Computed values

- TiO2 in P3121, trigonal: PBEsol energy of formation -3.04 eV/atom; vs measured: TiO2 (phase not stated): formation enthalpy = -939.7 kJ/mol (298.15 K)
- GaSbO4 in P3121, trigonal: SevenNet-0 (machine-learned potential) energy of formation -1.43 eV/atom
- CdVO3 in Cmcm, orthorhombic, starting from the Cmcm structure: revTPSS (remark: doubtful: it includes the strain energy of another functional's geometry) energy of formation -1.79 eV/atom
- IrCo in R-3m, rhombohedral: MACE-MPA-0 (machine-learned potential) (remark: not the ground state) energy of formation 0.05 eV/atom
- BaCaAs in I4/mmm, tetragonal: SCAN (remark: doubtful: it includes the strain energy of another functional's geometry) energy of formation -0.88 eV/atom
- SnCdO2 in P21/m: PBE+D3(BJ) energy of formation -1.12 eV/atom
- Tl2SiSe3 in P-1: LDA (remark: doubtful: it includes the strain energy of another functional's geometry) energy of formation -0.39 eV/atom
- ThGa2C in R-3m, rhombohedral: vdW-DF-cx (remark: doubtful: it includes the strain energy of another functional's geometry) energy of formation 0.11 eV/atom
- Sn5ZnSSe5 in Pm, monoclinic: PBEsol (remark: doubtful: it includes the strain energy of another functional's geometry) energy of formation -0.43 eV/atom
- GeBiSbTe4 in I-4m2, tetragonal: PBEsol energy of formation -0.03 eV/atom
- TaMoN2 in P63/mmc, hexagonal: PBE energy of formation -0.64 eV/atom
- TaCrN2 in P-6, hexagonal: LAK (remark: doubtful: it includes the strain energy of another functional's geometry) energy of formation -0.63 eV/atom